DFT results

Calculations on cubic PdRu7 (Im-3m, cubic) (lattice fixed to that of Fe7Pd) with PBEsol (remark: without LO-TO splitting) yield a highest zone-center phonon frequency of 352 cm⁻¹.
With PBEsol, we obtain for rhombohedral CdN2Ti (R-3m, rhombohedral) (remark: without LO-TO splitting) a highest zone-center phonon frequency of 611 cm⁻¹.
Calculations on orthorhombic Lu3P6YZr2 (Amm2, orthorhombic) (+1.5% (010) biaxial strain, out-of-plane dimension fixed) with r²SCAN (remark: without LO-TO splitting) yield a highest zone-center phonon frequency of 344 cm⁻¹.
Calculations on hexagonal Se2SnZn (P6_3mc, hexagonal) with rVV10 (remark: without LO-TO splitting) yield a highest zone-center phonon frequency of 217 cm⁻¹.